DFT results

- Ga3InSe4 [P3m1], Bi_{Se} (site 3 of 4), on 1 of 16 sublattice sites: PBE+D3(BJ) (remark: doubtful: the moment doesn't fit the electron count, so bands are partly filled on this k-mesh) net spin moment of the cell 0.777 μB, largest spin moment on one atom 0.077 μB
- Ta2TiC3 [Immm], (001) surface, 14.1 Å film: r2SCAN work function 4.03 eV
- orthorhombic B2Ru, O_{i}^0, B-rich limit, 24-atom supercell: LAK (remark: doubtful: it includes the strain energy of another functional's geometry) defect formation energy 1.33 eV
- PtSeTe [P3m1], atomically thin sheet, 2-layer stack: PBE+D3(BJ) density of states within about 0.2 eV of the Fermi level 0.224 states/eV per atom
- CdZn2S2Se [Imm2], (100) surface, 7.9 Å film: PBEsol electron affinity 3.97 eV
- Cr2O4Zn [I41/amd], F_{O}, on 1 of 16 sublattice sites: PBE0 computed widest gap near the Fermi level 2.866 eV, computed gap between filled and empty levels 0.000 eV
- Li2NbO6Sb (11-20) [R-3], t_film = 5.2 Å: PBE mean distance to the nearest neighbour 1.918 Å, distance between the film's outermost nuclei 4.840 Å, shortest distance between two atoms 1.776 Å
- CdZnS2 [P3m1], (11-20) surface, 7.9 Å film: PBEsol ionization energy 6.13 eV
- O2Zr, (100)-cut slab, ~8 Å thick, outermost O replaced by S: PBEsol mean distance to the nearest neighbour 2.123 Å, height between the outermost atoms 8.365 Å, distance from a replaced site to the nearest atom of the rest of the film 2.418 Å
- PtAuSn8 [C222]: PBEsol lowest optical phonon at the zone centre (negative if imaginary) 39.77 cm⁻¹
- BiSb5Te9 [Cm], atomically thin sheet, 2-layer stack: LDA ionization energy 5.11 eV
- C6LiNa5 [Imm2]: r2SCAN volume 16.7 Å³/atom
- Hf3O8Zr [Pmm2], V_{O}^0 (site 5 of 6), 24-atom supercell, elemental reference states: PBEsol (remark: doubtful: it includes the strain energy of another functional's geometry) defect formation energy 6.20 eV
- YScCl2 [P2/m], sheet, 1 layer: LDA work function 4.80 eV
- AuNaTe (11-20) [P63/mmc], t_film = 4.7 Å: PBE surface energy 0.22 J/m2
- O4SiSn [Cmmm], F_{O} (3-fold site), on 1 of 16 sublattice sites: PBE substitution energy 1.25 eV
- Sc2SeTe2 [R-3m], sheet, 3 layers: PBE+D3(BJ) work function 5.11 eV
- NbSi6Ta2 (001) [C222], t_film = 6.6 Å: PBEsol surface energy 2.62 J/m2
- B2FeNi (010) [Amm2], t_film = 8.6 Å: RPBE (remark: doubtful) work function 4.26 eV
- Au3Cu2Pd2Si3 [P2/m]: PET-OMat-S (machine-learned potential) energy of formation -0.14 eV/atom
- NaCoOTe [R3m], (11-20) surface, 6.5 Å film: PBEsol (remark: doubtful: the cells may differ in a second way, such as a distortion that only some of them made, so their differences needn't come from the stated change) ionization energy 3.96 eV
- SSb2SeTe, Se_{Sb}^0 (next to 3 S and 3 Se) in a sheet, supercell size: 35 atoms: PBE net spin moment of the cell 0.921 μB, largest spin moment on one atom 0.233 μB
- KLaTiO4 [P4/nmm], (100) surface, 7.6 Å film: MACE-MPA-0+D3(BJ) (machine-learned potential) surface energy 1.06 J/m2
- BiS3Sb3Te3 [Cm], atomically thin sheet, 1L nanosheet: PBE+D3(BJ) cleavage energy 0.46 J/m2